First-principles data

## polar orthorhombic (Pca21) HfO$_2$ with Sc on 3.12% of the cation sites and P on 3.12% of the cation sites, σ = 0, Hf$_{30}$ScPO$_{64}$ SQS (one configuration), monodomain, direction 1 = longest axis, direction 3 = +P defined from the fluorite structure
r²SCAN+rVV10 results
remark: not checked against measurements
piezoelectric charge coefficient (d33): -1.5 pm/V
piezoelectric charge coefficient (d31): -3.5 pm/V
piezoelectric charge coefficient (d32): -2.1 pm/V
piezoelectric charge coefficient (d15): -2.7 pm/V
piezoelectric charge coefficient (d24): 6.7 pm/V
effective d33,f of a film clamped by its substrate, along c: -3.30 pm/V

## Ge(110), with one H on each top Ge atom, etch step (*Ge)(*GeH)2GeH + HBr(g) → (*GeH)2GeHBr + *GeH (HBr breaking the Ge-Ge back bond), 1.36 nm² cell
r²SCAN+rVV10 results
remark: not checked against measurements
ΔE$_{ads}$ prior to reaction (< 0 when bound): -0.15 eV
reaction energy from separated reactants to product: -0.22 eV

## ZB GaAs, $\mathrm{Au_{Ga}}$ defect, charge 0, spin 1, about C3v symmetry, nucleus: Ga with 4 As at 2.45 to 2.47 Å, 3.99 Å from the atom with the most spin, mean of 6 alike
r²SCAN on HSE06 geometries results
remark: the ground state is unsure; sensitive to the k-mesh; the isotropic part lacks core polarization; in a test radical the isotropic part was over 25% off the all-electron value
Fermi contact term for ⁶⁹Ga: -2.37 MHz
Ga-69 dipolar hyperfine constant A$_{dip}$ (A∥ = A$_{iso}$ + 2A_dip): 2.63 MHz

## wurtzite GaN doped with 33.3% Gd on the cation sites, ε = -2% (biaxial), (0001) film, Ga$_{32}$Gd$_{16}$N$_{48}$ SQS supercell, collective wurtzite-to-wurtzite inversion via the layered-hexagonal geometry
r²SCAN+rVV10 results
ferroelectric polarization P$_s$ along c, half of the total reversal 2P_s: 117.7 μC/cm2
mean anion displacement relative to the cations: 1.328 Å
mean effective charge of an anion over its switching displacement: -2.91 e